1. fcc Pb(100)/tetragonal CaHCl(001) interface: r2SCAN+rVV10 (remark: this method failed a lab check: work of separation) work of separation 0.241 J/m²
2. vertical ScOBr/ZrNI heterostructure of monolayers: r2SCAN+rVV10 with HSE06 band edges electron barrier from the lower sheet into the upper 0.925 eV
3. tetragonal TaMoN(001)/hexagonal MnTe(11$\bar{2}$0) interface: r2SCAN+rVV10 (remark: this method failed a lab check: work of separation) work of separation 0.869 J/m²
4. tetragonal BaTiO$_3$(110)/cubic GaN(110) interface: r2SCAN+rVV10 work of separation 1.26 J/m², shortest distance across 1.93 Å, interface dipole -1.35 eV
5. D03 Fe$_3$Si(110)/cubic CoCr$_2$O$_4$(110) interface: r2SCAN+rVV10 shortest distance across 1.92 Å, interface dipole -0.0297 eV
6. R-3c Ti2O3(01-12) on I41/a CaMoO4(001): r2SCAN+rVV10 shortest distance across 1.86 Å, interface dipole -1.34 eV
7. cubic CdS(100)/cubic InP(100) interface, fit 2: r2SCAN+rVV10 shortest distance across 2.51 Å, interface dipole 0.639 eV
8. Cmc21 Mg2PN3(100) on C2/m Ga2O3(100): r2SCAN+rVV10 work of separation 0.774 J/m², shortest distance across 2.06 Å, interface dipole -0.815 eV
9. W$_3$N/HfSiO$_4$ interface: r²SCAN (remark: a learned potential made the glass) work function of the parted electrode 4.23 eV, unrelaxed work of separation 1.44 J/m²
10. Pm-3m HoRh(110) on Cmcm ScSi(010), fit 3: r2SCAN+rVV10 work of separation 2.09 J/m², shortest distance across 2.40 Å, contact potential 1.09 eV
11. orthorhombic Ru$_5$Si$_3$(010)/tetragonal Sr$_4$P$_2$O(110) interface: r2SCAN+rVV10 with HSE06 band edges (remark: this method failed a lab check: a barrier's change between two metals on one substrate) electron barrier 0.888 eV, hole barrier 1.02 eV
12. In$_{0.4375}$Ga$_{0.5625}$As$_{0.625}$Sb$_{0.375}$/In$_{0.6875}$Ga$_{0.3125}$As$_{0.3125}$P$_{0.6875}$ heterojunction, pseudomorphic on InP(001): HSE06 + spin-orbit coupling electron barrier from the first layer into the second 0.0296 eV, hole barrier from the first layer into the second 0.653 eV, calculated first layer's gap 0.404 eV, calculated second layer's gap 1.09 eV
13. Pm-3m HoHg(110) on P-4m2 HgCdTe2(112) [zincblende (110)]: r2SCAN+rVV10 with HSE06 band edges (remark: this method failed a lab check: a barrier's change between two metals on one substrate; 4f levels left out) electron barrier -0.459 eV, hole barrier 0.892 eV
14. Fm-3m VH2(110) on I4/mcm KN3(001): r2SCAN+rVV10 shortest distance across 1.75 Å, interface dipole -0.693 eV
15. tetragonal Ni$_3$P(110)/cubic BaF$_2$(110) interface: r2SCAN+rVV10 (remark: this method failed a lab check: work of separation) work of separation 0.570 J/m²
16. cubic InP(111)B/rhombohedral Sb$_2$Te$_3$(0001) interface: r2SCAN+rVV10 work of separation 0.393 J/m², shortest distance across 3.23 Å, interface dipole 0.310 eV
17. tetragonal Nb$_5$Si$_3$(100)/tetragonal ZrO$_2$(001) interface: r2SCAN+rVV10 shortest distance across 2.02 Å, interface dipole -0.0275 eV
18. vertical LaOBr/HfSe$_3$ heterostructure of monolayers: r2SCAN+rVV10 with HSE06 band edges electron barrier from the lower sheet into the upper 2.26 eV
19. C2/m TiO(20-1) on P4mm PbTiO3(100): r2SCAN+rVV10 shortest distance across 1.99 Å, interface dipole -0.788 eV
20. P-3m1 Ag2BaS2(0001) on Fd-3m Si(110), fit 2: r2SCAN+rVV10 with HSE06 band edges valence offset (film less substrate) -0.593 eV, conduction offset (film less substrate) 0.278 eV
21. Al(111)/AlF$_3$(10$\bar{1}$0) (rhombohedral trifluoride structure) stack: r2SCAN+rVV10 with HSE06 band edges electron barrier 1.82 eV
22. hexagonal Dy(0001)/rhombohedral AlF$_3$(0001) interface: r2SCAN+rVV10 (remark: this method failed a lab check: work of separation) work of separation 2.21 J/m²
23. Pnma NdRhO3(011) on C2/m Ga2O3(100): r2SCAN+rVV10 work of separation 1.32 J/m², shortest distance across 1.90 Å, interface dipole -0.985 eV
24. CaI2 on ZrNBr: r2SCAN+rVV10 with HSE06 band edges (remark: this method failed a lab check: barrier for holes) hole barrier from the lower sheet into the upper 0.0749 eV